Calculated properties

Calculations on a Zr dopant on a Hf site (Zr_Hf) (site 2 of 3) in Hf3Ta2NbC6 (P3m1, trigonal) (1 out of 9) with DFT (PBEsol) yield a ΔE_sub of 0.16 eV.

Calculations on the (100) CaIrB surface (C2/m, monoclinic) (film thickness 3.5 Å) with r2SCAN meta-GGA yield a work function φ of 3.88 eV.

Calculations on a neutral vacancy on the vanadium sublattice (v_V) in Ta2VN3 (P-6m2, hexagonal) (relative to the pure elements, supercell of 24 atoms) with DFT (PBEsol) yield an E_f of 4.53 eV.

With r2SCAN meta-GGA, we obtain for a neutral vacancy on the Ge sublattice (V_Ge) (site 1 of 3) in ordered Sn0.5Ge1.5C (P3m1, trigonal) (relative to the pure elements, supercell of 24 atoms) an E_f of 0.67 eV.

Calculations on the (10-10) surface of ZrPtSi (P-62m) (3.8 Å film) with r2SCAN+D3(BJ) (remark: doubtful: it includes the strain energy of another functional's geometry) yield a surface formation energy of 2.49 J m-2.

Calculations on a Li dopant on an Ag site (Li_Ag) (13-fold site) in TiAg2Cu3Al4 (Cm, monoclinic) (1 out of 6) with PET-OMat-S (machine-learned potential) yield a ΔE_sub of -0.29 eV.

Calculations on the (101) Th2Ge surface (I4/mcm, tetragonal) (film thickness 9.3 Å) with DFT (PBEsol) yield an electronic density of states near the Fermi level (within about 0.2 eV) of 1.064 states/eV per atom.

Calculations on a neutral F interstitial in SrCu3O4 (Pm-3n) (32-atom cell, from the pure elements) with DFT (PBEsol) yield an E_f of -0.35 eV.

Calculations on the (001) BaIrO5 surface (P-1, triclinic) (film thickness 13.2 Å) with r2SCAN meta-GGA yield a work function φ of 4.85 eV.

With SCAN+rVV10, we obtain for MgCd2ZnTe4 (P-42m, tetragonal) a cell volume per atom of 32.4 Å³/atom.

Calculations on a (010) film of HCdOF (about 11 Å thick (on the ordered crystal's own axes), with Cl for the outermost F) with mTASK yield a theoretical energy band gap of 4.26 eV.

Calculations on the (110) Ti2MnFe surface (Fm-3m, cubic) (film thickness 6.2 Å) with DFT (PBEsol) yield an electronic density of states near the Fermi level (within about 0.2 eV) of 1.079 states/eV per atom, a spin polarization near the Fermi level of -41.52 % and a maximum spin magnetic moment on a single atom of 2.163 μ_B.

With HSE06 hybrid DFT, we obtain for neutral H at an interstitial site (H_i) in BaAu2O2 (I4_1/amd, tetragonal) (supercell of 30 atoms) a theoretical widest band gap in the vicinity of the Fermi level of 0.833 eV, a theoretical highest occupied to lowest unoccupied eigenvalue gap of 0.762 eV, a total spin magnetic moment of the cell of 1 μ_B and a maximum spin magnetic moment on a single atom of 0.148 μ_B.

Calculations on ScPt12Sn3 (P4/mmm, tetragonal) with AM05 yield an electronic density of states near the Fermi level (within about 0.4 eV) of 0.440 states/eV per atom.

Calculations on a Te dopant on a Ta site (Te_Ta) in 2Ha-TaSe2 (1 out of 8) with r2SCAN+D3(BJ) yield a ΔE_sub of 4.07 eV.

With r2SCAN meta-GGA, we obtain for AgSbS3 (C2/m) an E_f of -0.15 eV per atom.